Simulation summary

Compound  Space group  Theory  Result
SiSn  C2/m  GFN1-xTB (tight binding)  bulk modulus B 66 GPa
Zr2SSeTe2  P3m1  optB88-vdW  ΔEf -1.33 eV/atom